DFT results

Na3LiNb4O12 (space group C2) was studied in PBEsol, where its Γ-point frequency of the computational cell's topmost phonon branch equals 786.2 cm⁻¹.
Within PET-OMat-S (machine-learned potential), Ta2WPtGe4 (space group Pm) is found to have a Γ-point frequency of the computational cell's topmost phonon branch of 264.9 cm⁻¹.